V₂ScO₆ (space group Cm, no. 8) by PBEsol+DMFT at 600 K -> relative contribution of one type of magnetic ion to the states at the poorer band edge (DMFT) 21 %